Simulation summary

| Crystal | Space group | Functional | Remark | Result |
|---|---|---|---|---|
| monoclinic Se4SrY2 | P2/m, No. 10 | TASK | - | directional harmonic mean hole mass ⟨1/mh*⟩⁻¹ 0.700 m₀ |
| monoclinic Ac4GeI4Si | P2/m, No. 10 | rev-vdW-DF2 | doubtful | directional harmonic mean hole mass ⟨1/mh*⟩⁻¹ 0.408 m₀ |
| Ca2InSbO6 | R3 | GGA-PBEsol | - | directional harmonic mean hole mass ⟨1/mh*⟩⁻¹ 3.083 m₀; modulus of rigidity (Hill average) 63.15 GPa; Young's modulus (Voigt–Reuss–Hill average) 164.8 GPa; elastic constant C11 258.4 GPa; elastic constant C12 127.6 GPa |
| monoclinic HgS4SnTl2 | C2, No. 5 | r²SCAN | - | directional harmonic mean hole mass ⟨1/mh*⟩⁻¹ 0.608 m₀ |